DFT results

According to DFT-HSE06, a defect pair of an interstitial H atom and a S dopant on an O site (H_i–S_O) in baddeleyite-type HfO2 (remark: S_O–H_i(+5) may not be converged; a level of S_O–H_i may be missing) has a metastable (6+/5+) defect level above the top of the valence band of 0.22 eV, a metastable (6+/5+) defect level below the bottom of the conduction band of 5.46 eV, a metastable (5+/4+) defect level above the top of the valence band of 1.92 eV and a metastable (5+/4+) defect level below the bottom of the conduction band of 3.77 eV.
According to DFT-HSE06, a defect pair of a N dopant on an O site and a C dopant on an Al site (NO–CAl) in corundum (Al2O3) has a metastable (0/-) defect level above the top of the valence band of 5.80 eV, a metastable (0/-) defect level below the bottom of the conduction band of 2.30 eV, a metastable (-/2-) defect level above the top of the valence band of 5.00 eV and a metastable (-/2-) defect level below the bottom of the conduction band of 3.10 eV.